Calculated properties

## Pt₂Si (I4/mmm), 0.2 at% Pt above stoichiometry
RPBE + transition-state theory with r²SCAN vibrations results
remark: the same calculation in r2SCAN missed its lab check on diffusion in compounds; a lower path may exist
E_a of Pt net-transport diffusivity (not tracer) at 300 °C, ⊥ c: 2.79 eV
lg(D_⊥c/(cm²/s)) of Pt, net-transport non-tracer diffusivity, T = 100 °C: -36.6
lg(D_⊥c/(cm²/s)) of Pt, net-transport non-tracer diffusivity, T = 300 °C: -23.9
lg(D_⊥c/(cm²/s)) of Pt, net-transport non-tracer diffusivity, T = 400 °C: -20.2